layer of Br adatoms on the Si-terminated (110) surface of Mo₃Si (slab area 1.35 × 10⁻¹⁴ cm² per cell) was studied in optB88-vdW//rev-vdW-DF2 (remark: not checked against measurements; the surface itself rearranges; lies above a mixture of thinner and denser layers in rev-vdW-DF2), where its average formation energy per adsorbate at a coverage of 9.6 nm⁻², relative to gas-phase Br₂ equals -1.33 eV. a free-standing (001) film of 4 cation layers cut from polar orthorhombic (Pca21) HfO2 (polar axis c, in-plane lattice relaxed, with areas as cut, bare, faces named by its polarization as cut) was studied in LDA on r2SCAN+rVV10 geometries (remark: not checked against measurements; the film left that phase as it relaxed, and what it became depends on the search), where its surface excess energy per unit area relative to the parent crystal, averaged over both sides equals 1.418 J m⁻², its E − E(bulk monoclinic P21/c) equals 628.5 meV per cation and its electron potential energy in vacuum outside the positive polar surface minus that outside the negative one equals 0.00 eV. TiO₂ in the rutile structure ((110) film strained 25% of the way to the lattice of WO2, space group Imma, the ideal rutile cell's axes a ≤ b) was studied in DFT-LDA (remark: the same calculation in PBEsol on the r2SCAN+rVV10 structure missed its lab check), where its aa component of the electronic dielectric tensor equals 7.17, its bb component of the electronic dielectric tensor equals 7.17 and its clamped-ion dielectric constant in the c direction equals 8.79. Within harmonic transition-state theory on r2SCAN+rVV10//rev-vdW-DF2, the reaction Ir(hfac)* + O* → Ir(CF3C(O)CC(CF3)O)* + OH* on Ir(111) (hfac: hexafluoroacetylacetonate) (remark: the same calculation in rev-vdW-DF2 missed its lab check on barriers; the barrier may be too low, as DFT didn't follow the whole path) is found to have a log₁₀(k1/s⁻¹), forward step, per site with θ = 1 for each adsorbed reactant, T = 200 °C of -4.9, a log₁₀(k1/s⁻¹), forward step, per site with θ = 1 for each adsorbed reactant, T = 300 °C of -1.8, a log₁₀(k1/s⁻¹), forward step, per site with θ = 1 for each adsorbed reactant, T = 400 °C of 0.3 and a log10 of the site-normalized backward rate constant in s⁻¹ at unit coverages, 300 °C of -2.2.